Calculated properties

Li2ClI [I-42d] (+1.5% equibiaxial strain in (001)) was studied in evGW0@PBEsol, where its theoretical smallest valence-to-conduction band gap at the same k-point equals 6.782 eV.

Bi3S3O2 [I4/mmm] (+3% uniaxial strain parallel to [100]) was studied in HISS, where its theoretical smallest valence-to-conduction band gap at the same k-point equals 0.848 eV.

Within HISS, In4AlSb5 [I-4m2] (sheared by +2.25% between the [110] and [001] axes) is found to have a theoretical smallest valence-to-conduction band gap at the same k-point of 1.003 eV, an E_strain of 1.903 meV/atom and a τ of 0.818 GPa.

Within GGA-PBEsol, YIn2ScN4 [Pm] (at the lattice parameters of YIn2GaN4) is found to have a theoretical smallest valence-to-conduction band gap at the same k-point of 1.271 eV.